First-principles data

4H-SiC(0001), with one H on each top Si atom, reaction Si-H* + Ru(EtCp)2 → Si-Ru(EtCp)* + EtCpH (Ru(EtCp)2 = bis(ethylcyclopentadienyl)ruthenium), 0.98 nm² cell by optB88-vdW//r2SCAN+rVV10 (remark: r2SCAN+rVV10 missed its lab check on barriers; a lower path may exist; crowded by its periodic images; on the hexagonally stacked one of this polytype's two terraces; the saddle covers only part of the step; the saddle may be that of another motion) => activation barrier (from the adsorbed state) 3.22 eV
methylated amorphous SiO2 (a model of SiOCH), with 2.8 Si-CH3 and 1.4 OH per nm², reaction C5H15N2OSi* + H* → C5H16N2OSi at a full inhibitor layer of tris(dimethylamino)(methyl)silane (bound by SiMe(NMe2)3 + H* → SiC5H15N2* + C2H7N; 0.7 per nm²), 1.45 nm² cell by rev-vdW-DF2//r2SCAN+rVV10 (remark: r2SCAN+rVV10 missed its lab check on layers' densities and losses; a higher saddle may lie on the way; from a constrained structure, not a true saddle; one patch of a glass that a learned potential made; the saddle may be that of another motion; the slab may have a lower form) => activation barrier 5.64 eV
Cu(111) (clean surface), reaction Cu(hfac)2 → Cu(hfac)* + hfac* (Cu(hfac)2 = bis(hexafluoroacetylacetonato)copper), 1.48 nm² cell by r2SCAN+rVV10 (remark: this method missed its lab check on barriers; a lower, reacted state exists; the adsorbed molecule has a nearly broken bond) => activation barrier (from the adsorbed state) 0.06 eV
OH- and NH-terminated β-Si₃N₄(0001) (6.0 OH/nm², 6.0 NH/nm²), reaction O-H* + SiMe3(NMe2) → O-SiMe3* + HNMe2 (SiMe3(NMe2) = (dimethylamino)trimethylsilane), 1.50 nm² cell by r2SCAN+rVV10 (remark: this method missed its lab check on barriers; a higher saddle may lie on the way; the saddle covers only part of the step; the slab has a lower form) => activation barrier (from the adsorbed state) 0.57 eV, transition-state energy (relative to the separated reactants) -0.37 eV
hydroxylated m-ZrO₂(1̄11) with 4.5 bridging OH/nm², reaction BuPO3H2 → O2P(OH)Bu* + H* (by O-H scission; BuPO3H2 = butylphosphonic acid), 1.33 nm² cell by ωB97M-V//r2SCAN+rVV10 (remark: r2SCAN+rVV10 missed its lab check on barriers; a lower path may exist; includes a rearrangement of the surface) => activation barrier (from the adsorbed state) 0.02 eV
clean Si(001)-(2×1) apart from the reaction site, reaction Br* + H* → HBr(g) (recombinative desorption) at the two atoms of one dimer (Si-Br and Ge-H), 2.36 nm² cell by r2SCAN+rVV10 (remark: this method missed its lab check on barriers; a lower path may exist; no saddle was found) => activation barrier 2.55 eV
Si(111), with one H on each top Si atom, etch step (*Si)GeHF2 + HCl(g) → *SiH + GeHClF2(g) (HCl breaking the last Ge-Si back bond), 1.15 nm² cell by HSE06-D3(BJ)//r2SCAN+rVV10 with a CCSD(T) cluster correction (remark: r2SCAN+rVV10 missed its lab check on barriers) => activation barrier (from the adsorbed state) 2.07 eV, transition-state energy (relative to the separated reactants) 1.82 eV, reverse barrier (from the adsorbed products) 2.16 eV
bare Si(001)-(2×1) surface, biaxial strain −3.0%, reaction As (second layer) + Si (top layer) → As (top layer) + Si (second layer) (direct exchange between the top two layers; the two bonded atoms swap places directly, with no adatom or vacancy to help), 2.22 nm² cell by rev-vdW-DF2//r2SCAN+rVV10 (remark: not checked against measurements; a bare dimer is flat rather than buckled in some state) => activation barrier 0.86 eV, reverse barrier 1.79 eV, overall barrier (largest rise from any state to a later one) 0.90 eV
a-HfO₂ with a surface OH coverage of 6.7 per nm², reaction C2H5S* → C2H4 + S* + H* at a full inhibitor layer of ethanethiol (bound by EtSH + OH* → C2H5S* + H2O; 3.3 per nm²), 1.19 nm² cell by r2SCAN+rVV10 (remark: this method missed its lab check on layers' densities and losses; one patch of a glass that a learned potential made; the reference surface relaxed to a lower form) => activation barrier 2.08 eV, reaction energy (to the adsorbed products) 1.33 eV, reaction energy (to the separated products) 1.74 eV, desorption energy of the gaseous product 0.41 eV
Ru(0001) (clean surface), reaction RuCpEt(CO)2 → Ru(C5H5)Et(CO)* + CO* (RuCpEt(CO)2 = dicarbonyl(cyclopentadienyl)(ethyl)ruthenium), 1.01 nm² cell by RPBE//r2SCAN+rVV10 (remark: r2SCAN+rVV10 missed its lab check on barriers) => activation barrier (from the adsorbed state) 0.02 eV, transition-state energy (relative to the separated reactants) -0.22 eV
H-terminated Ge(111) except at the reaction site, reaction Br* + H* → HBr(g) (recombinative desorption) at two neighbouring top atoms (Ge-Br and Ge-H), 1.25 nm² cell by RPBE//r2SCAN+rVV10 (remark: r2SCAN+rVV10 missed its lab check on barriers; no saddle was found) => activation barrier 1.80 eV
Cu2O(100) with 5.6 bridging OH per nm² (a model of copper's native oxide), reaction WF6 → WF5* + F* (with one of the surface's OH pulled off it and onto the W in the product's settled form, so that the unit has no bond to the surface), 1.43 nm² cell by optB88-vdW//r2SCAN+rVV10 (remark: r2SCAN+rVV10 missed its lab check on barriers; a lower path may exist) => activation barrier (from the adsorbed state) 0.75 eV, transition-state energy (relative to the separated reactants) 0.12 eV
adsorbate-free MgO(100), etch step COF2(g) → COF (on 1 Mg and 1 O) + F (on 2 Mg) (COF2 breaking its C-F bond), 1.41 nm² cell by rev-vdW-DF2//r2SCAN+rVV10 (remark: not checked against measurements; a lower path may exist; the path starts from an adduct; the saddle covers only a later part of the step; the saddle may be that of another motion) => activation barrier (from the start of the path) 0.63 eV, transition-state energy (relative to the separated reactants) -0.64 eV
amorphous MoO3 with 4.1 OH per nm² (a model of molybdenum's native oxide), carrying the product of Mo(CO)6 → Mo(CO)5* + CO, reaction Mo(CO)5* + H2 → Mo(CO)4(H2)* + CO, 1.46 nm² cell by optB88-vdW//r2SCAN+rVV10 (remark: not checked against measurements; from a constrained structure, not a true saddle; one patch of a glass that a learned potential made; the precursor's own reaction is doubtful) => activation barrier (from the adsorbed state) 1.36 eV, transition-state energy (relative to the separated reactants) 1.21 eV
native oxide of Co metal (wurtzite CoO(0001) model, 5.7 bridging OH groups per nm²), reaction OH* + BuSH → SBu* + H2O (BuSH = butanethiol), 1.40 nm² cell by optB88-vdW//r2SCAN+rVV10 (remark: r2SCAN+rVV10 missed its lab check on barriers; includes a rearrangement of the surface; this method nearly closes the oxide's gap) => activation barrier (from the adsorbed state) 0.14 eV
amorphous TiO₂ (4.1 OH/nm²) after the reaction Ru(dmbd)(CO)₃ → Ru(dmbd)(CO)₂* + CO, reaction Ru(dmbd)(CO)2* + H2 → RuH(CO)2(dmbd·H)* (and then RuC8H12O2 leaves to the gas), 1.46 nm² cell by rev-vdW-DF2//r2SCAN+rVV10 (remark: not checked against measurements; a lower path may exist; one patch of a glass that a learned potential made; the saddle may be that of another motion) => activation barrier (from the adsorbed state) 0.82 eV, transition-state energy (relative to the separated reactants) 0.63 eV
otherwise hydrogen-covered Si₀.₇₅Ge₀.₂₅(001)-(2×1) surface, epitaxially strained to the Si lattice parameter (−1.0%), reaction Cl* + H* → HCl(g) (recombinative desorption) at the two atoms of one dimer (Ge-Cl and Ge-H), 2.36 nm² cell by r2SCAN+rVV10 (remark: this method missed its lab check on barriers; one random arrangement of the alloy) => activation barrier 1.87 eV, reverse barrier (from the adsorbed products) 0.00 eV, overall barrier (largest rise from any state to a later one, desorption included) 2.17 eV
hydroxylated β-Ga2O3(010), with 5.8 terminal OH and 5.8 bridging OH per nm², reaction O-H* + MgCp2 → O-Mg(C5H5)* + CpH (first ligand exchange), 1.37 nm² cell by r2SCAN+rVV10 (remark: this method missed its lab check on barriers; a higher saddle may lie on the way) => activation barrier (from the adsorbed state) 0.25 eV, transition-state energy (relative to the separated reactants) -1.43 eV, reverse barrier (from the adsorbed products) 0.61 eV, overall barrier (largest rise from any state to a later one, desorption included) 0.75 eV
α-AlF3(01-12) with one added AlF3 unit, ligand transfer F* + Hacac → acac* + HF, which hands acac to the added Al atom (originally bonded to 5 F), 1.92 nm² cell by r2SCAN+rVV10 (remark: this method missed its lab check on barriers; a higher saddle may lie on the way; a lower path may exist; the barrier may be largely the molecule's release from another site; the saddle may be that of another motion) => activation barrier (from the adsorbed state) 1.88 eV, transition-state energy (relative to the separated reactants) -0.45 eV, reverse barrier (from the adsorbed products) 1.09 eV, overall barrier (largest rise from any state to a later one, desorption included) 1.88 eV
bare wurtzite ZnO(10-10), etch step COF2(g) → COF (on 1 O and 1 Zn) + F (on 2 Zn) (COF2 breaking its C-F bond), 1.34 nm² cell by RPBE//r2SCAN+rVV10 (remark: not checked against measurements; the path starts from an adduct; the saddle covers only a later part of the step) => activation barrier (from the adsorbed state) 0.21 eV, transition-state energy (relative to the separated reactants) -0.25 eV
a-Ta₂O₅ at a surface coverage of 4.7 OH/nm², reaction O-H* + HfCl4 → O-HfCl3* + HCl (first ligand exchange), 1.27 nm² cell by r2SCAN+rVV10 (remark: this method missed its lab check on barriers; one patch of a glass that a learned potential made) => activation barrier (from the adsorbed state) 0.84 eV, transition-state energy (relative to the separated reactants) -1.42 eV, reverse barrier (from the adsorbed products) 0.40 eV
a-SiBCN containing 8 at.% H (Si₂₈B₂₄N₅₄C₈H₁₀ cell), reaction Si-C + NH3 → Si-NH2 + H-C of one molecule with one Si-C bond, mean over 3 typical bonds by PBE0-D3(BJ) on r2SCAN+rVV10 geometries (remark: barely checked against measurements; the glass is a bond-switching model; this glass's gap and easiest reactions may be those of defects; probably about 0.2 eV too low, to judge by coupled cluster on molecules; many such bonds gave no path; at some sites the attacked bond doesn't fully break; the search may have missed a lower form; at some sites a higher saddle may lie on the way; at some sites the H passes by way of another atom; at some sites it includes the molecule's move from another atom, where it may react more easily) => activation barrier (from the molecule's lowest state beside the bond) 2.78 eV
(110) surface of ZnF₂, ligand transfer F* + SiHCl(CH3)2 → Cl* + SiHF(CH3)2, which hands Cl to a top Zn atom (originally bonded to 5 F), 1.65 nm² cell by HSE06-D3(BJ)//r2SCAN+rVV10 (remark: r2SCAN+rVV10 missed its lab check on barriers) => activation barrier (from the adsorbed state) 0.87 eV, transition-state energy (relative to the separated reactants) -0.19 eV, reverse barrier (from the adsorbed products) 0.83 eV
Ir(111) with 3.9 Cl per nm² on its terrace, etch step *IrCl2 + *Cl → IrCl3(g) (the Ir is an adatom, and takes Cl from the terrace), 1.02 nm² cell by r2SCAN+rVV10 (remark: not checked against measurements) => activation barrier 0.60 eV, reverse barrier (from the adsorbed products) 0.70 eV